First-principles data

r2SCAN+rVV10 gives vacancy-compensated Eu-doped ZrO₂ in the antipolar Pbca structure, 6.25% Eu on cation sites, 1.56% V_O on O sites (fully relaxed Zr₃₀Eu₂O₆₃ supercell, one special quasi-random structure) (remark: not checked against measurements) a shortest edge of the pseudocubic cell of 5.054 Å, a middle edge of the pseudocubic cell of 5.117 Å and a longest edge of the pseudocubic cell of 5.278 Å.
r2SCAN+rVV10 gives monoclinic (P21/c) ZrO2 with Ba on 6.25% of the cation sites and Ta on 12.5% of the cation sites (stress-free, one quasi-random Zr26Ta4Ba2O64 cell) (remark: not checked against measurements) a shortest edge of the pseudocubic cell of 5.179 Å, a middle edge of the pseudocubic cell of 5.236 Å and a longest edge of the pseudocubic cell of 5.316 Å.